Relaxed structures from a DFT study of Si on C's site near the interface of nitrided SiO2 on the polar faces of 4H-SiC

They can include metastable forms and reference structures, such as a clean host or a free molecule. Learned potentials proposed many of the starting structures, and made any amorphous part.

A periodic cell (C165H6N26O124Si245, charge +2), relaxed in HSE06:
566
Lattice="10.6704 11.089 0 -11.524 11.089 0 -0.4669 -0.38 26.8402" pbc="T T T"
C -3.536 11.788 0.556
C 7.565 11.788 0.555
C 3.29 7.289 0.695
C 0.204 7.944 0.687
C -9.492 13.147 0.729
C 1.605 13.15 0.724
C 2.862 18.38 0.704
C -0.219 19.032 0.691
C -0.966 2.938 0.816
C -4.76 6.517 0.765
C -1.393 14.027 0.815
C -5.183 17.603 0.758
C 1.216 5.056 0.878
N -2.725 8.785 0.907
N 8.378 8.783 0.905
N -5.691 9.565 0.894
N 5.41 9.564 0.883
N -0.554 10.968 0.913
N 10.547 10.968 0.919
N -6.515 12.463 0.949
N 4.582 12.467 0.939
C 0.791 16.149 0.88
N -1.851 5.823 1.026
N -8.645 10.247 0.966
N 2.452 10.248 0.955
N -4.426 14.694 0.995
N 6.67 14.699 0.989
N -7.326 15.369 0.992
N 3.769 15.375 0.994
N -2.274 16.91 1.032
Si -6.07 7.853 1.299
Si 5.03 7.851 1.287
Si 1.992 8.547 1.331
Si -1.053 9.286 1.301
Si -3.994 10.007 1.268
Si 7.108 10.005 1.26
Si -1.796 12.221 1.314
Si 9.306 12.221 1.319
Si 1.567 19.638 1.344
Si -1.474 20.374 1.306
Si 0.767 3.329 1.436
Si -2.321 4.135 1.443
Si 2.949 5.513 1.429
Si -3.051 7.076 1.415
Si -6.957 10.756 1.381
Si 4.142 10.758 1.366
Si -9.945 11.411 1.373
Si 1.151 11.412 1.36
Si -4.84 12.988 1.364
Si 6.258 12.993 1.356
Si -7.762 13.674 1.377
Si 3.335 13.68 1.369
Si 0.341 14.423 1.431
Si -2.746 15.223 1.446
Si -5.679 15.864 1.448
Si 5.417 15.867 1.449
Si 2.521 16.607 1.439
Si -3.475 18.163 1.414
Si -0.163 6.247 1.472
Si -0.585 17.338 1.479
C -6.104 7.772 3.214
C 4.996 7.77 3.203
C 1.991 8.492 3.229
C -0.975 9.236 3.215
C -3.968 10.028 3.199
C 7.134 10.026 3.188
C -1.844 12.22 3.219
C 9.259 12.221 3.224
C 6.287 12.948 3.246
C 1.566 19.584 3.242
C -1.396 20.325 3.221
C 0.748 3.331 3.304
C -2.266 4.087 3.311
C 2.886 5.559 3.298
C -0.124 6.284 3.323
C -3.119 7.056 3.292
C -6.954 10.731 3.267
C 4.146 10.733 3.253
C -9.944 11.466 3.263
C 1.15 11.468 3.252
C -4.813 12.943 3.257
C -7.809 13.677 3.273
C 3.288 13.682 3.266
C 0.321 14.426 3.299
C -2.692 15.175 3.316
C -5.667 15.916 3.316
C 5.43 15.917 3.317
C 2.457 16.653 3.309
C -0.546 17.376 3.333
C -3.545 18.145 3.291
Si 3.712 9.002 3.848
Si -2.26 10.485 3.847
Si 8.842 10.485 3.846
Si 0.302 1.602 3.889
Si 2.455 3.826 3.915
Si -0.55 4.557 3.923
Si -3.54 5.328 3.928
Si 4.584 6.062 3.906
Si 1.589 6.775 3.891
Si -1.409 7.536 3.906
Si -4.399 8.297 3.867
Si 6.699 8.298 3.86
Si -7.388 9.004 3.871
Si 0.718 9.736 3.857
Si -5.248 11.228 3.886
Si 5.861 11.231 3.862
Si -8.236 11.956 3.899
Si 2.862 11.961 3.877
Si -0.134 12.699 3.869
Si -3.118 13.44 3.894
Si 7.983 13.441 3.89
Si -6.097 14.177 3.904
Si 5.002 14.178 3.9
Si 2.028 14.918 3.915
Si -0.976 15.65 3.927
Si -3.967 16.417 3.927
Si 4.157 17.152 3.913
Si 1.165 17.875 3.914
Si -1.834 18.627 3.91
Si 0.297 20.826 3.878
C 0.302 1.604 5.783
C 2.449 3.829 5.801
C -0.549 4.564 5.804
C -3.54 5.323 5.811
C 4.579 6.063 5.798
C 1.582 6.768 5.774
C -1.409 7.536 5.799
C -4.402 8.281 5.778
C 6.694 8.283 5.774
C -7.386 9.002 5.781
C 3.711 9.002 5.758
C 0.722 9.733 5.756
C -2.261 10.478 5.76
C 8.841 10.478 5.756
C -5.248 11.225 5.79
C 5.87 11.232 5.757
C -8.233 11.96 5.794
C 2.865 11.965 5.772
C -0.142 12.709 5.758
C -3.114 13.439 5.792
C 7.989 13.439 5.785
C -6.091 14.182 5.796
C 5.006 14.18 5.796
C 2.021 14.921 5.805
C -0.975 15.658 5.811
C -3.967 16.414 5.811
C 4.154 17.151 5.802
C 1.161 17.878 5.807
C -1.837 18.626 5.8
C 0.302 20.823 5.778
Si 4.17 10.737 6.346
Si 1.137 11.475 6.327
Si 0.737 3.331 6.404
Si -2.263 4.081 6.401
Si 2.875 5.556 6.404
Si -0.13 6.295 6.398
Si -3.119 7.049 6.417
Si -6.103 7.783 6.417
Si 4.993 7.785 6.408
Si 1.999 8.483 6.356
Si -0.98 9.256 6.403
Si -3.97 9.996 6.404
Si 7.136 9.999 6.394
Si -6.956 10.726 6.411
Si -9.941 11.456 6.395
Si -1.838 12.198 6.383
Si 9.266 12.197 6.388
Si -4.819 12.947 6.414
Si 6.288 12.949 6.405
Si -7.796 13.685 6.408
Si 3.302 13.687 6.404
Si 0.308 14.425 6.399
Si -2.692 15.173 6.402
Si -5.673 15.912 6.418
Si 5.426 15.912 6.42
Si 2.45 16.652 6.413
Si -0.555 17.394 6.407
Si -3.546 18.139 6.415
Si 1.582 19.601 6.42
Si -1.404 20.346 6.407
C 1.99 8.469 8.241
C 4.183 10.744 8.232
C 1.129 11.482 8.202
C -1.404 1.102 8.271
C 0.738 3.333 8.29
C -2.268 4.086 8.277
C -5.249 4.819 8.315
C 2.875 5.559 8.292
C -0.136 6.3 8.282
C -3.115 7.044 8.316
C -6.104 7.776 8.312
C 4.987 7.783 8.314
C -9.09 8.51 8.322
C -0.974 9.26 8.317
C -3.969 9.993 8.305
C 7.131 9.998 8.299
C -6.956 10.725 8.312
C -9.938 11.451 8.278
C -1.833 12.191 8.277
C -4.817 12.951 8.309
C 6.289 12.953 8.302
C -7.79 13.691 8.291
C 3.306 13.688 8.303
C 0.309 14.423 8.3
C -2.698 15.178 8.281
C -5.678 15.913 8.312
C 2.452 16.649 8.298
C -0.561 17.398 8.289
C -3.546 18.136 8.314
C -1.403 20.349 8.305
Si 2.442 10.228 8.641
Si -1.002 2.835 8.859
Si -3.96 3.595 8.931
Si 1.161 5.088 8.883
Si -1.833 5.798 8.927
Si -4.826 6.547 8.942
Si 6.269 6.549 8.94
Si 3.28 7.276 8.931
Si 0.287 8.005 8.935
Si -2.688 8.77 8.939
Si -5.679 9.493 8.943
Si 5.426 9.503 8.924
Si -8.666 10.234 8.95
Si -11.636 10.983 8.929
Si -0.535 10.985 8.913
Si -3.541 11.714 8.925
Si 7.568 11.721 8.927
Si -6.528 12.452 8.934
Si 4.589 12.46 8.923
Si -9.487 13.163 8.881
Si 1.608 13.16 8.868
Si -1.436 13.926 8.855
Si -4.396 14.683 8.93
Si -7.381 15.413 8.941
Si 3.719 15.419 8.948
Si 0.738 16.189 8.881
Si -2.258 16.896 8.926
Si -0.133 19.113 8.944
Si -3.108 19.863 8.931
Si -7.808 7.281 8.952
C -1.01 2.833 10.711
C -9.475 13.151 10.744
C -1.443 13.921 10.713
C 0.74 16.2 10.749
C -3.944 3.617 10.829
C 1.157 5.1 10.75
C -1.847 5.783 10.832
C -4.826 6.548 10.84
C 6.263 6.556 10.841
C -2.69 8.781 10.838
C -5.687 9.483 10.846
C 5.429 9.494 10.847
Si 2.411 10.236 10.83
C -11.627 10.991 10.836
C -3.542 11.717 10.83
C 7.573 11.731 10.832
C -6.531 12.453 10.83
C 4.632 12.525 10.837
C 1.643 13.126 10.765
C -4.389 14.69 10.828
C -2.256 16.893 10.831
C -3.103 19.87 10.829
C -7.819 7.271 10.861
C 3.268 7.264 10.86
C 0.207 7.951 10.863
C -8.672 10.227 10.862
C -0.519 10.982 10.856
C -7.377 15.416 10.854
C 3.719 15.423 10.862
C -0.146 19.107 10.854
Si 0.733 3.321 11.141
Si 0.275 14.461 11.148
Si -1.373 1.145 11.435
Si -2.228 4.059 11.439
Si -3.114 7.041 11.438
Si -4.835 12.971 11.443
Si -2.672 15.166 11.438
Si -3.539 18.143 11.434
Si -5.226 4.829 11.482
Si 2.831 5.506 11.502
Si -0.165 6.219 11.5
Si -6.115 7.752 11.493
Si 4.976 7.762 11.506
Si -9.111 8.498 11.483
Si -1.003 9.255 11.503
Si -3.991 9.993 11.46
Si 7.156 10.013 11.464
Si -6.96 10.725 11.46
Si -9.929 11.48 11.5
Si -1.863 12.259 11.456
Si 6.328 13.005 11.453
Si -7.822 13.683 11.461
Si 3.31 13.71 11.488
Si -5.664 15.918 11.48
Si 2.422 16.64 11.492
Si -0.555 17.378 11.486
Si -1.397 20.374 11.475
Si 1.847 8.252 11.626
Si 4.374 10.865 11.596
Si 0.905 11.755 11.762
C 0.734 3.324 12.865
C 0.307 14.389 12.875
C -1.363 1.171 13.332
C -3.101 7.057 13.302
C -3.995 10.009 13.343
C -6.962 10.711 13.348
C -1.806 12.262 13.349
C -4.846 12.976 13.308
C 6.271 12.979 13.327
C -3.527 18.153 13.296
C -2.192 4.047 13.356
C -5.191 4.834 13.394
C 2.819 5.493 13.437
C -6.133 7.719 13.413
C 4.963 7.724 13.42
C -9.13 8.484 13.365
C -0.993 9.308 13.405
C 7.118 10.015 13.351
C 4.173 10.727 13.445
C -7.836 13.698 13.366
C 3.264 13.704 13.392
C -2.622 15.141 13.352
C -5.62 15.922 13.392
C 2.392 16.592 13.425
C -0.555 17.346 13.432
C -1.407 20.403 13.38
C -0.136 6.235 13.458
C 1.944 8.436 13.458
C -9.929 11.503 13.485
C 1.14 11.521 13.623
Si 0.364 1.832 13.889
Si -2.672 2.36 13.939
Si 2.209 3.72 13.887
Si -0.376 4.364 13.905
Si -3.431 5.329 13.927
Si -7.417 8.983 13.927
Si -5.277 11.252 13.95
Si -3.139 13.457 13.934
Si 1.785 14.84 13.889
Si -0.81 15.498 13.889
Si -3.863 16.43 13.924
Si -1.43 7.567 13.977
Si -4.405 8.26 13.972
Si 6.703 8.267 13.973
Si 3.684 8.968 13.963
Si -2.315 10.548 13.962
Si 8.819 10.558 13.952
Si 5.871 11.265 14.012
Si -8.19 11.975 14.003
Si -0.117 12.97 13.988
Si -6.11 14.22 13.995
Si 5.013 14.227 14.013
Si -1.849 18.681 13.958
Si -6.546 5.963 14.059
Si 4.55 5.955 14.062
Si -10.375 9.743 14.067
Si 0.692 9.71 14.132
Si 2.932 12 14.071
Si 1.139 17.831 14.085
Si 1.551 6.682 14.152
C 0.736 3.286 15.182
C 0.294 14.45 15.196
O -3.14 5.447 15.537
H -4.388 8.259 15.451
H 6.707 8.261 15.452
O -7.615 8.943 15.545
O -3.557 16.552 15.528
O -2.669 2.202 15.576
O 3.466 8.928 15.578
O -2.557 10.749 15.587
O 8.574 10.75 15.582
O -7.888 12.063 15.622
O -3.138 13.285 15.565
O 4.547 5.676 15.695
N -1.595 7.762 15.684
N -5.231 11.512 15.686
N 5.917 11.528 15.735
O 3.244 12.085 15.68
N -6.156 14.199 15.749
O 4.114 16.761 15.693
N -2.02 18.879 15.664
N 4.97 14.211 15.765
N 0.312 20.519 15.806
N 1.623 6.758 15.91
N 0.724 9.4 15.856
N 1.203 17.888 15.855
Si -3.616 11.853 16.202
Si 7.545 11.863 16.226
H 0.723 3.253 16.269
Si -8.967 8.441 16.289
Si 2.12 8.405 16.328
Si -6.478 12.563 16.295
Si 4.671 12.582 16.334
H 0.271 14.435 16.283
Si -2.115 6.304 16.448
Si -2.531 17.423 16.431
O -0.748 5.425 16.715
Si -0.636 8.752 16.736
Si -6.511 15.588 16.743
O -1.16 16.546 16.683
Si -1.043 19.878 16.696
Si 4.586 15.599 16.75
Si 0.593 6.228 17.224
Si 0.185 17.356 17.18
O -4.98 5.195 17.72
O 0.014 7.66 17.75
O -5.393 16.272 17.701
O -3.3 17.869 17.744
O -0.397 18.782 17.712
O -2.879 6.768 17.757
O -8.509 8.424 17.811
O 2.578 8.409 17.847
O -1.339 9.682 17.846
O -3.622 11.973 17.773
O 7.541 11.971 17.799
O -7.599 15.024 17.841
O 3.493 15.021 17.838
O -1.731 20.801 17.825
O -6.63 12.613 17.905
O 4.523 12.638 17.941
Si -4.222 6.358 18.545
Si -4.642 17.441 18.526
O 1.146 5.635 18.641
O 0.727 16.752 18.602
O -5.133 7.684 18.707
O 5.966 7.675 18.692
O -0.117 11.725 18.806
Si -7.536 13.679 18.761
Si 3.581 13.689 18.777
O 0.258 0.677 18.851
O -9.02 13.081 18.951
O 2.112 13.057 18.956
Si -1.077 10.482 19.227
Si -1.508 21.563 19.232
Si -8.636 8.865 19.347
O -5.054 10.343 19.32
O 6.025 10.34 19.299
O -9.047 10.426 19.341
Si -3.901 11.485 19.282
Si 7.205 11.458 19.289
Si 2.472 8.841 19.387
O 2.086 10.408 19.401
Si -9.811 11.837 19.569
Si 1.31 11.819 19.572
Si 5.544 8.839 19.74
Si -5.564 8.851 19.748
O 8.566 10.788 19.793
O -2.507 10.882 19.78
O -3.654 5.81 19.943
O -4.074 16.895 19.924
O -7.156 8.802 19.973
O 3.957 8.759 19.997
Si 0.258 17.468 20.029
O -0.957 6.209 20.141
Si 0.679 6.365 20.059
O 1.431 7.823 20.109
O -4.123 12.829 20.139
O -1.377 17.295 20.118
O 1.004 18.929 20.075
O 7 12.798 20.157
O -6.915 13.877 20.226
O 4.191 13.912 20.241
O -0.377 9.829 20.569
O -0.789 20.911 20.566
Si -2.292 5.505 20.765
Si -2.714 16.603 20.754
O -2.17 3.878 20.854
O -2.603 14.976 20.866
O 6.244 8.47 21.137
O -4.895 8.466 21.155
O -10.086 11.955 21.171
O 0.987 11.969 21.162
Si -3.171 2.698 21.35
Si -3.618 13.801 21.344
O 1.189 5.645 21.416
O 0.77 16.761 21.395
Si -6.406 13.704 21.748
Si -10.875 10.686 21.834
Si 0.208 10.698 21.835
Si 4.707 13.709 21.758
O -4.99 14.479 21.893
O 6.13 14.467 21.902
O -2.531 6.101 22.235
O -3.475 10.41 22.154
O 7.612 10.429 22.178
O -6.088 12.169 22.177
O 5.009 12.167 22.168
O -2.953 17.22 22.217
O -2.44 1.839 22.512
Si -4.481 9.209 22.511
Si 6.619 9.21 22.505
O -2.897 12.924 22.5
O -0.56 0.062 22.772
O -9.83 9.92 22.806
O 1.262 9.937 22.801
O -0.997 11.166 22.775
O -7.546 14.214 22.755
O 3.576 14.215 22.773
Si 1.292 5.773 23.018
Si -2.557 11.422 23.001
Si 8.557 11.422 23.014
Si 0.87 16.87 23
O 5.322 9.811 23.248
O -5.755 9.825 23.277
O -3.749 8.15 23.438
O 7.343 8.157 23.444
Si -3.369 6.598 23.5
O 2.341 6.916 23.458
Si 4.863 11.324 23.541
O 1.415 15.457 23.528
Si -3.788 17.696 23.492
O 1.916 18.006 23.463
O 1.834 4.368 23.565
Si -6.236 11.332 23.553
O -4.704 5.705 23.688
O -5.119 16.795 23.682
O -0.516 17.201 23.75
O -0.096 6.117 23.755
O -7.794 11.301 23.89
O 3.307 11.307 23.889
Si 3.189 3.661 24.046
Si 2.762 14.758 24.043
Si -9.06 10.36 24.168
Si 2.039 10.365 24.163
O -2.912 11.105 24.566
O 8.215 11.106 24.581
O -6.514 7.324 24.701
O 4.586 7.315 24.695
O 4.206 4.679 24.784
Si -5.809 5.87 24.842
Si 5.298 5.863 24.834
O -2.462 6.532 24.816
Si -8.109 7.526 24.802
Si 2.991 7.525 24.794
O 5.728 11.944 24.783
O -5.386 11.968 24.798
O 3.762 15.782 24.793
O -2.878 17.626 24.805
O -8.543 9.055 24.941
O 2.559 9.056 24.927
Si -0.976 6.048 25.108
O -10.012 11.228 25.136
O 1.09 11.231 25.135
O -8.868 13.626 25.081
O 2.22 13.637 25.076
Si -1.395 17.138 25.105
O -0.044 2.171 25.23
O -0.475 13.258 25.228
O -2.82 2.364 25.368
O -3.246 13.453 25.367
O -1.12 4.471 25.489
Si -3.921 11.956 25.517
Si 7.186 11.951 25.517
O -1.545 15.562 25.49
Si 1.432 1.657 25.689
Si 1.003 12.751 25.685
Si -1.358 2.911 25.836
Si -1.786 14.003 25.836
O 2.539 6.715 26.135
O -0.299 7.138 26.139
O 2.113 17.804 26.144
O -0.721 18.226 26.142
O -4.99 5.874 26.228
O -5.409 16.958 26.222
H 0.786 4.679 26.628
H 0.364 15.78 26.631
